Calculated properties

Calculations on Ag3TlZrS4 in P-43m (+1% biaxial strain in the (001) plane) with LAK yield a mean electron effective mass of 0.70 m_e.

Calculations on wolframite-type InVO4 in P2/c (+2.4% biaxial strain parallel to (001), zero out-of-plane strain) with HLE17 (remark: doubtful) yield a mean electron effective mass of 2.40 m_e.

Calculations on rhombohedral Al3 Ga1 Mg2 O8 in R3m (biaxially strained by -2.4% in the (10-10) plane) with r²SCAN yield a mean electron effective mass of 0.38 m_e.

With DFT-LDA, we obtain for hexagonal Ba2 Cl2 P1 Tl1 in P-6m2 (biaxially strained by +3% in the (0001) plane) a mean electron effective mass of 0.28 m_e.

With GGA-PBEsol, we obtain for monoclinic Ba2 Mo1 O6 Pb1 in C2/m (remark: doubtful) a mean electron effective mass of 0.53 m_e.

With r²SCAN, we obtain for orthorhombic Cu2 Ge1 Hg1 S2 Se2 in Fmm2 (remark: doubtful: the gap is so narrow that the bands may be inverted) a mean electron effective mass of 0.07 m_e.

With HSE06+D3(BJ), we obtain for triclinic Br6 C3 in P-1 a mean electron effective mass of 1.55 m_e.

Calculations on trigonal Al1 Bi1 H1 K1 in P3m1 with GGA-PBEsol yield a mean electron effective mass of 0.06 m_e.